Compound	Symmetry	System	Functional	Result
V2MoCrN4	P-6m2	-	DFT (r2SCAN)	compression modulus 355 GPa
InGa2BP4	Pm	-	hybrid DFT (HSE06)	mean atomic volume 19.2 Å³/atom
Sn₃Pd₇	C2/m	(001)-plane biaxial strain: +1%	DFT-PBEsol	computed Eg 0.00 eV
ordered In₀.₅Ga₀.₅As₀.₂₅Sb₀.₇₅	P4mm	-	DFT (r2SCAN)	mean atomic volume 25.1 Å³/atom